DFT results

| Formula | Symmetry | System | Theory | Remark | Result |
|---|---|---|---|---|---|
| gamma-PdCl2 | P2_1/c | isolated sheet, 4 ML | r2SCAN+rVV10 | - | ionization potential (IP) 6.61 eV |
| Ge2 Se1 Te1 | R3m | (11-20)-oriented surface, 6.1 Å thick | r2SCAN meta-GGA | - | ionization potential (IP) 5.20 eV |
| YGa3 | C2/m | neutral Y-on-Ga antisite (10-fold site), 36-atom cell, Y-rich | r2SCAN meta-GGA | - | formation energy E_f 0.20 eV |
| Pt5NiCu6 | Immm | neutral Cu vacancy (next to 4 Cu, 1 Ni and 7 Pt), 36-atom cell, from the pure elements | DFT (PBEsol) | - | formation energy E_f 1.60 eV |
| Ga2 In2 La3 | C2/m | (010)-oriented surface, 4.1 Å thick | HSE12 | doubtful: it includes the strain energy of another functional's geometry | surface energy per unit area 0.98 J m⁻² |
| As1 In6 P2 Sb3 | Pmm2 | Cd_In defect (site 6 of 6), substitution level 1/12 | PET-MAD-S 1.6 (machine-learned potential) | - | ΔE_sub 0.50 eV |
| S3 Se2 Te1 Zn6 | Cm | neutral Te_S defect (site 1 of 3), 36-atom supercell, elemental reference states | GAM | doubtful: it includes the strain energy of another functional's geometry | formation energy E_f 1.31 eV |
| Nb1 Rh5 Zr6 | Immm | - | PET-OMat-S (machine-learned potential) | - | compression modulus 154 GPa |
| Al9 Ni2 Sr1 | P6/mmm | Pd_Ni defect, substitution level 1/12 | DFT-LDA | doubtful: it includes the strain energy of another functional's geometry | ΔE_sub 0.02 eV |
| Mg1 O6 S1 Sr2 | Fm-3m | Ag_Mg defect, substitution level 1/4 | r2SCAN meta-GGA | - | calculated largest gap near EF 2.759 eV; calculated ε(lowest unoccupied) − ε(highest occupied) 0.000 eV |
| In2Ga2Al3Sb7 | Imm2 | neutral Sb-on-In antisite, 28-atom cell, from the pure elements | r2SCAN meta-GGA | - | formation energy E_f 1.79 eV |
| Ca2 Nb3 Ru6 Ta1 | I4mm | - | SevenNet-l3i5 (machine-learned potential) | - | formation enthalpy -0.23 eV/atom |
| Cu1 Ir1 Mg3 Y3 Zn1 | P3 | - | vdW-DF-C09 | - | density of states N(E) averaged over approximately EF ± 0.4 eV 0.786 states/eV per atom |
| Cd1 In23 Sc4 Y4 | I4/mmm | - | HSE06 hybrid DFT | - | density of states N(E) averaged over approximately EF ± 0.4 eV 0.371 states/eV per atom |
| Ni1 Ti1 | Pnma | (001)-oriented surface, 10.1 Å thick | r2SCAN meta-GGA | - | work function φ 3.73 eV |
| SrLaCoH6 | F-43m | (110) surface, 5.1 Å film | HISS | doubtful | calculated bandgap energy 0.70 eV |
| Te1 Ti3 | - | thin (111)-oriented layer, ~7 Å thick, outermost Ti replaced by Sn | DFT (PBEsol) | - | work function φ 3.88 eV |
| Be1 Cd2 Se1 Te3 Zn1 | Cm | - | HISS | - | volume per atom 28.3 Å³/atom |
| clinopyroxene CaFeGe2O6 | - | (001)-oriented surface, 5.2 Å thick | r2SCAN meta-GGA | - | ionization potential (IP) 5.16 eV |
| Sc4 Se3 Si1 | I4/mmm | - | DFT (PBEsol) | - | minimum optical phonon frequency ω_min at the Γ point (imaginary modes negative) 95.13 cm^-1 |
| Co1 P2 Ru1 Sc1 | I-4m2 | (100)-oriented surface, 5.7 Å thick | MACE-MPA-0 (machine-learned potential) | - | surface energy per unit area 1.59 J m⁻² |
| Cu1 Ga1 In2 | P4/mmm | - | DFT (PBEsol) | - | density of states N(E) averaged over approximately EF ± 0.4 eV 0.403 states/eV per atom |
| Hf6VZn5 | Cmmm | (010) surface, 6.9 Å film | DFT (PBEsol) | - | surface energy per unit area 1.85 J m⁻² |
| beta-CaB4O7 | - | - | TPSSh | - | calculated largest gap near EF 7.787 eV; calculated ε(lowest unoccupied) − ε(highest occupied) 7.787 eV |
| Cs2MnBr6 | Fm-3m | - | HISS | - | effective mass of electrons 0.66 mₑ |
| P1 Sc3 Te1 | P2_1/m | (010)-oriented surface, 7.8 Å thick | PET-MAD-S 1.6 (machine-learned potential) | - | surface energy per unit area 1.33 J m⁻² |
| PbO2 | Pnma | (100) surface, 16.3 Å film | HSE06 hybrid DFT | doubtful: this k-mesh is coarse for a metal | ionization potential (IP) 7.82 eV |
| Ga2 Ge1 O6 Zn1 | P-3m1 | neutral Ge_Ga defect, 40-atom supercell, elemental reference states | DFT (PBEsol) | - | formation energy E_f 1.45 eV |
| Hf1 N4 Ti4 | I4/m | (001)-oriented surface, 4.2 Å thick | EV93 | - | work function φ 2.20 eV |
| Ag3 Cu7 | P4/mmm | (101)-oriented surface, 5.6 Å thick | HSE06 hybrid DFT | - | calculated bandgap energy 0.00 eV |
| Ta3NbP4 | Imm2 | (100) surface, 8.2 Å film | DFT-LDA | - | density of states N(E) averaged over approximately EF ± 0.2 eV 0.502 states/eV per atom |
| Co1 Ge1 Pt1 | P3m1 | neutral Ge_Pt defect (14-fold site), 36 atoms per supercell | DFT (PBEsol) | doubtful | density of states N(E) averaged over approximately EF ± 0.4 eV 0.729 states/eV per atom |